- IrCl(CO)3* ⟶ Ir(CO)3* + Cl* on a 7.6 nm⁻² Si-precovered, Si-terminated IrSi(011) surface (b < a < c), 1.57 nm² cell: r2SCAN+rVV10//rev-vdW-DF2 (remark: the same calculation in rev-vdW-DF2 missed its lab check on clean surfaces' barriers; an adsorbed state may be short-lived; it may split as it lands; no saddle, as the path falls straight to the products) top of the proposed energy profile, referenced to the adsorbed reactant 0.01 eV
- Ga-Zn-O in the amorphous phase (Ga:Zn at. ratio 1:2), O atom (bonded to 1 Ga and 2 Zn; 3.82 Å from the defect) at an O vacancy (charge +2; the missing O was bonded to 1 Ga and 3 Zn; nearest metals Ga at 2.1 Å, Zn at 2.4 Å, Zn at 2.4 Å, Zn at 2.6 Å and Zn at 3.3 Å): DFT (r2SCAN) (remark: not checked against measurements; a learned potential made the glass; includes a lasting rearrangement of the glass; without the cell's charged background, about 0.2 eV higher per unit of positive charge; with the core hole its sign may differ) ΔEB(O 1s, initial state) with respect to the pristine-film O average -0.48 eV, initial-state O 1s core-level binding energy shift relative to the same atom in the defect-free structure 0.32 eV
- diamond cubic Si [Fd-3m], substitutional Au atom complexed with Cr at an interstitial site, net spin 2 μB at charge +1 and 3 μB at charge 0: DD-r2SCAN (remark: may be a broken-symmetry spin state; such values missed their lab check) Franck–Condon energy EFC in final charge state +1, from the ground-state geometry of initial charge state 0 0.07 eV, Huang–Rhys factor in charge state +1, starting from the geometry of charge state 0 2.6, effective mode energy in charge state +1, one-dimensional +1/0 configuration coordinate 28 meV, Franck–Condon energy EFC in final charge state 0, from the ground-state geometry of initial charge state +1 0.07 eV, Huang–Rhys factor in charge state 0, starting from the geometry of charge state +1 2.6, effective mode energy in charge state 0, one-dimensional +1/0 configuration coordinate 28 meV
- wurtzite AlN [P63mc], Mo on Al's site, net spin 4 μB at charge -1 and 5 μB at charge -2: hybrid DFT (HSE06) (remark: such barriers missed their lab check, and real ones can be far lower) classical electron-capture energy barrier from the crossing of the configuration-coordinate curves, initial charge -1 0.04 eV, Marcus barrier for electron capture in charge state -1 0.04 eV
- Al diffusion along the coincidence interface of Cu(111) with Ta-terminated trigonal Ta2N(0001), matched at 13:9 surface cells, rotated by 13.9°, Ta2N strained by -1.2% and -1.2%: DFT (PBEsol) (remark: the same calculation in r2SCAN missed its lab check; an idealized interface) Al–V pair migration energy along [-101] (Cu sites) 1.32 eV, Al–V pair migration energy along [1-21] (Cu sites) 1.32 eV
- MgZn3Se4 [P-43m], substitutional Ru on the Mg site, an ordered alloy: DD-RSH-CAM shortest Ru–Se bond length, q = +2 2.35 angstrom, off-center distance of the Ru dopant, charge state +2 0.02 angstrom, shortest Ru–Se bond length, q = +1 2.40 angstrom, off-center distance of the Ru dopant, charge state +1 0.14 angstrom, shortest Ru–Se bond length, q = 0 2.57 angstrom, off-center distance of the Ru dopant, charge state 0 0.00 angstrom
- Ga2O3 in the amorphous phase, Ga atom (with a share of the trapped electrons; neighbours O at 1.85, 1.89 and 1.97 Å; nearest metal Ga at 2.44 Å; 5.19 Å from the defect) at interstitial H (charge -1; as a hydroxyl; nearest metals Ga at 2.4 Å, Ga at 2.5 Å, Ga at 2.6 Å, Ga at 2.6 Å and Ga at 2.9 Å): DFT (r2SCAN) (remark: not checked against measurements; a learned potential made the glass; metals trap two of the electrons; includes a lasting rearrangement of the glass; without the cell's charged background, about 0.2 eV higher per unit of positive charge; with the core hole its sign may differ) ΔEB(Ga 1s, initial state) with respect to the pristine-film Ga average 0.59 eV, initial-state Ga 1s core-level binding energy shift relative to the same atom in the defect-free structure 0.17 eV
- O vacancy near the interface of an amorphous Al2O3 layer on a WSe2 monolayer, 3.8 Å into the amorphous Al2O3 from interface 2, at a site bonded to 3 Al: TASK (remark: one site in one model; one charge is only metastable; a nearby site is lower; a lower state of another sort isn't counted; not converged with the cell's size; a lower structure may be missing; the same calculation in HSE06 missed its lab check) trap level Et(+2/0) measured from EV of the WSe2 monolayer 1.74 eV
- the gas-phase oxidative addition Rh(hfac)(CO)2 + NH3 → RhH(hfac)(NH2)(CO)2, hfac: hexafluoroacetylacetonate: PW6B95-D3(BJ)//ωB97X-D3(BJ) (remark: the same calculation in ωB97M-V missed its lab check on transition metals' reaction enthalpies) heat of reaction ΔH at 298 K 125.8 kJ mol⁻¹
- the reaction CH2NH2* → CH2NH* + H* on Al-terminated D023-ZrAl3(110): rev-vdW-DF2 (remark: not checked against measurements) energy of reaction with all species adsorbed separately 0.26 eV
- TiN(111)–Hf0.5Zr0.5O2–TiN(111) sandwich structure with Hf0.5Zr0.5O2 in the orthorhombic phase, Al on Zr's site (2.8 Å into the orthorhombic Hf0.5Zr0.5O2 from the electrode's outer plane that the polarization points towards; nearest its centre are Al at 0.0 Å, O at 1.8 Å and O at 1.9 Å) in a stack: PBEsol on r2SCAN geometries (remark: atoms' shifts narrowly missed their lab check; one small model of the interface; the stack's own moments are left out) initial-state contribution to the defect-induced Hf 4f binding-energy shift ΔEB of an individual atom 3.5 Å from the defect center (algebraically higher of 2 distinct shifts at that distance) -0.07 eV, initial-state Zr 3d XPS shift produced by the defect at a single atomic site 3.7 Å from its center -0.15 eV, initial-state Zr 3d XPS shift produced by the defect at a single atomic site 3.8 Å from its center -0.15 eV, initial-state O 1s XPS shift produced by the defect at a single atomic site 3.8 Å from its center -0.02 eV
- amorphous silicon oxycarbide with 9% C and without H, containing one interstitial Mg atom, Fermi level at mid-gap: DFT (r2SCAN) (remark: not checked against measurements; the glass is a bond-switching model; no lower charge was tried) preferred charge state 0.00 e
- gaseous Pt(acac), name: (acetylacetonato)platinum: binary-encounter-Bethe (BEB) theory on G0W0 levels//ωB97X-D3(BJ) (remark: not checked against measurements) Maxwellian-averaged ionization rate coefficient at an electron temperature of 2 eV 1.3e-15 m³/s, Maxwellian-averaged ionization rate coefficient at an electron temperature of 3 eV 7.9e-15 m³/s, Maxwellian-averaged ionization rate coefficient at an electron temperature of 5 eV 4.1e-14 m³/s, Maxwellian-averaged ionization rate coefficient at an electron temperature of 10 eV 1.8e-13 m³/s
- silicon vacancy at the molybdenum/silicon-terminated (110) face of MoSi2 in the C11b structure, ideal cut: DFT (r2SCAN) (remark: this method missed its lab check on pure metals' adatoms; this ideal face wouldn't be stable in equilibrium; may not be converged with the cell's size) Arrhenius activation energy for diffusion (formation + migration) in direction [-110], stoichiometric material at 300 °C 1.76 eV, sum of formation and migration energies for diffusion across [-110], stoichiometric composition at 300 °C 1.84 eV
- 3C-SiC, substitutional P on the Si site complexed with a Si-site vacancy, in its lowest form at each charge: hybrid DFT (HSE06) (remark: the spin is unsure; not checked against measurements) minimum principal component of the elastic dipole tensor for q = 0 (positive = expansive) -1.5 eV, middle principal value of the elastic dipole tensor Pij at q = 0 (positive = expands the crystal) -0.8 eV, maximum eigenvalue of the elastic dipole tensor Pij for q = 0 (positive = expansive) 1.2 eV
- W diffusing along the Σ7 (321) grain boundary with symmetric tilt about [-111] in face-centred cubic Ir: DFT (r2SCAN) (remark: this method missed its lab check) substitutional tungsten energy relative to the most stable tungsten state there 0.00 eV, energy of the W–vacancy pair on the Ir lattice sites above the W ground-state configuration there 1.35 eV
- the reactant complex of the gas-phase protolysis ReCl5 + CH3CH(CH3)OH → Re(CH3CH(CH3)O)Cl4 + HCl, triplet: r2SCAN-D4//ωB97X-D3(BJ) (ωB97X-V for some structures) (remark: not checked against measurements; strong spin-orbit coupling is left out) H(298 K) − ΣH(free reactants, 298 K) -82.0 kJ mol⁻¹
- gaseous Ga(PH3), name: (phosphine)gallium: binary-encounter-Bethe (BEB) theory on Hartree-Fock orbitals with an ωB97M-V threshold (remark: this method missed its lab check) maximum total electron-impact ionization cross section 9.52 Å²
- LaCl3(10-10), reaction La* + SMe2(g) → La(SMe2)* at a top La atom (originally bonded to 8 Cl), 1.96 nm² cell: RPBE//r2SCAN+rVV10 (remark: not checked against measurements) reaction energy for uptake of the ligand -0.24 eV
- octafluorocyclobutane adsorbed on aminated monoclinic HfO2(001), with 3.8 bridging NH2 and 3.8 bridging OH per nm², coverage 0.95 per nm², intact: r2SCAN+rVV10 (remark: the surface is metastable, as it has a lower form) adsorbate charge state from Bader charge analysis (net charge, electron gain negative) -0.04 e, change in vacuum level on adsorption -0.11 eV
- transition state of the gas-phase protolysis SiH(N(CH3)2)3 + HBr → SiHBr(N(CH3)2)2 + HN(CH3)2, singlet path, step 2 of 2: ωB97X-D3(BJ) H–N distance (bond formed in the reaction) 1.02 angstrom, Mayer bond index of the H-N bond that the reaction creates 0.90
- Si3N4 on polar-face Al0.25Ga0.75N, N atom (bonded to 2 Si at 1.60 to 1.64 Å with an angle of 131°; 1.8 Å from the defect's centre; 3.7 Å into the amorphous Si3N4 from the interface at the N face (000-1) of Al0.25Ga0.75N) at an N vacancy (charge -1; 2.3 Å into the amorphous Si3N4 from the interface at the N face (000-1) of Al0.25Ga0.75N) in a stack: r2SCAN ΔSCF on HSE06 geometries (remark: atoms' shifts narrowly missed their lab check; one small model of the interface; includes a wider rearrangement of the stack; a bond of the stack has broken; a lower structure may be missing) defect-induced shift in the N 1s binding energy of the same atom -1.40 eV
- one CO molecule on free-standing monolayer 1H-MoS2 with a vacancy of one Mo and all its six S neighbours, in its physisorption well: RPBE-D3(0) on r2SCAN+rVV10 geometries (remark: the molecule can also react with the sheet) total magnetization 6 μ_B
- 3-atom Mn nanocluster on adsorbate-free beta-Mo2N(001): DFT (PBEsol) (remark: the same calculation in r2SCAN+rVV10 missed its lab check; reactions weren't searched for, so a lower one may exist) relative energy of the surface-bond-cleaving geometry versus the lowest-lying intact geometry -0.68 eV